Computed values

DD-r2SCAN run on α-quartz SiO2, interstitial H neighboring a substitutional N impurity at the O site, N↑ − N↓ equivalent to 1 μB at q = -1 and 0 μB at q = -2, higher-lying local minimum at q = -2 (remark: one charge is never the lowest (negative U); the pair isn't bound at some charges; from an extrapolated curve; such values missed their lab check) finished: relaxation energy (charge -2, from the geometry of charge -1) = 4.09 eV
finite-field PBEsol run on AlN(10-10) with 1 ML OH atop surface Al and 1 ML H atop surface N (one per site), those unreacted N-H bonds that were held in place (4 per cell) around the step O-H* + MoO2Cl2 → O-MoO2Cl* + HCl, simulation cell of 0.9 nm² (remark: not checked against measurements; the product may have lower forms; each bond is taken as a local mode) finished: summed infrared intensity of their stretches (after the step, field normal to the surface) = 68 km/mol